Simulation summary

HSE06 on r²SCAN geometries run on amorphous Ga2O3, O atom (bonded to 3 Ga; 2.92 Å from the defect) at an O vacancy (charge 0; the missing O was bonded to 3 Ga; nearest metals Ga at 1.2 Å, Ga at 1.9 Å, Ga at 2.5 Å, Ga at 3.3 Å and Ga at 3.4 Å) (remark: such values missed their lab check; a learned potential made the glass; includes a lasting rearrangement of the glass) finished: ¹⁷O C_Q = 5.52 MHz
r2SCAN meta-GGA run on amorphous In-Ga-Zn oxide (In:Ga:Zn = 1:3:2), O atom (bonded to 1 In, 1 Ga and 1 Zn; to 1 In, 2 Ga and 1 Zn without the defect; 3.14 Å from the defect) at an O vacancy holding one H (charge +1; as H on metal; the missing O was bonded to 1 In, 1 Ga and 1 Zn; nearest metals Zn at 1.7 Å, Ga at 2.0 Å, In at 2.6 Å, Ga at 3.1 Å and Ga at 3.2 Å) (remark: such values missed their lab check; a learned potential made the glass) finished: ¹⁷O C_Q = -2.80 MHz, quadrupolar asymmetry parameter η_Q = 0.47
HSE06 on r²SCAN geometries run on amorphous InGaZnO4 of low density (5.53 g/cm³), O atom (neighbours Ga at 1.82 Å (which has 4 O), Ga at 1.86 Å (4 O), Zn at 2.02 Å (4 O); 2.41 Å from the defect) at an O vacancy (charge +2; the missing O was bonded to 3 Ga and 1 Zn; nearest metals Ga at 2.1 Å, Zn at 2.3 Å, Ga at 2.4 Å, Ga at 2.4 Å and Ga at 3.1 Å) (remark: such values missed their lab check; a learned potential made the glass) finished: ¹⁷O C_Q = 5.76 MHz, quadrupolar asymmetry parameter η_Q = 0.58
LAK on r²SCAN geometries run on In-Ga-Zn oxide (amorphous, 4:1:1 metal atomic ratio), O atom (bonded to 2 In and 2 Zn at 1.99 to 2.25 Å), non-defective cell, melt-quench realization 1 (remark: such values missed their lab check; a learned potential made the glass; the sign means little, as η is near 1) finished: ¹⁷O C_Q = -1.46 MHz
LAK on r²SCAN geometries run on In-Ga-Zn oxide (amorphous, 4:2:3 metal atomic ratio), O atom (bonded to 3 In and 1 Zn; 3.49 Å from the defect) at interstitial H (charge +1; as a hydroxyl; nearest metals Zn at 2.4 Å, In at 2.4 Å, In at 2.7 Å, In at 2.8 Å and In at 3.0 Å) (remark: such values missed their lab check; a learned potential made the glass) finished: ¹⁷O C_Q = 3.05 MHz
HSE06 on r²SCAN geometries run on amorphous In-Zn-O with In:Zn = 1:3, O atom (bonded to 4 Zn; 3.20 Å from the defect) at an O vacancy (charge 0; the missing O was bonded to 1 In and 3 Zn; nearest metals Zn at 1.6 Å, Zn at 1.8 Å, In at 1.9 Å, Zn at 3.1 Å and Zn at 3.2 Å) (remark: such values missed their lab check; a learned potential made the glass; it may ionize in a larger cell) finished: ¹⁷O C_Q = -4.22 MHz
r2SCAN meta-GGA run on In-Ga-Zn oxide (amorphous, 5:1:6 metal atomic ratio), O atom (bonded to 2 In, 1 Ga and 1 Zn at 1.93 to 2.35 Å), non-defective cell, melt-quench realization 1 (remark: such values missed their lab check; a learned potential made the glass) finished: ¹⁷O C_Q = 3.36 MHz, quadrupolar asymmetry parameter η_Q = 0.40
LAK on r²SCAN geometries run on In-Ga-Zn oxide (amorphous, 1:1:4 metal atomic ratio), O atom (bonded to 2 In, 1 Ga and 1 Zn; 3.54 Å from the defect) at an O vacancy holding one H (charge -1; as H on metal; the missing O was bonded to 1 In and 3 Zn; nearest metals Ga at 1.5 Å, In at 1.8 Å, Zn at 2.5 Å, Zn at 2.6 Å and Zn at 3.3 Å) (remark: such values missed their lab check; a learned potential made the glass; metals trap two of the electrons, and in HSE06 such forms are almost never as stable as charge +1) finished: ¹⁷O C_Q = 2.63 MHz
HSE06 on r²SCAN geometries run on In-Ga-Zn oxide (amorphous, 1:1:2 metal atomic ratio), O atom (bonded to 2 In and 2 Zn; 3.46 Å from the defect) at interstitial H (charge +1; as a hydroxyl; nearest metals Zn at 2.2 Å, Zn at 2.5 Å, Zn at 2.5 Å, In at 2.7 Å and Zn at 3.1 Å) (remark: such values missed their lab check; a learned potential made the glass) finished: ¹⁷O C_Q = 2.75 MHz
r²SCAN with semicore states run on amorphous In-Ga-Zn oxide (In:Ga:Zn = 2:2:1), O atom (bonded to 3 Ga at 1.87 to 1.93 Å), defect-free, quenched sample 8 (remark: such values missed their lab check; a learned potential made the glass) finished: ¹⁷O C_Q = 5.98 MHz
r²SCAN with semicore states run on In-Ga-Zn oxide (amorphous, 2:1:1 metal atomic ratio), O atom (bonded to 1 In, 2 Ga and 1 Zn at 1.88 to 2.28 Å), non-defective cell, melt-quench realization 3 (remark: such values missed their lab check; a learned potential made the glass) finished: ¹⁷O C_Q = 2.79 MHz
HSE06 on r²SCAN geometries run on amorphous In-Ga-O with In:Ga = 3:1, O atom (bonded to 2 In and 1 Ga; 3.60 Å from the defect) at an O vacancy (charge 0; the missing O was bonded to 4 In; nearest metals In at 1.9 Å, In at 2.1 Å, In at 2.3 Å, In at 3.0 Å and Ga at 3.2 Å) (remark: such values missed their lab check; a learned potential made the glass; it may ionize in a larger cell) finished: ¹⁷O C_Q = 4.61 MHz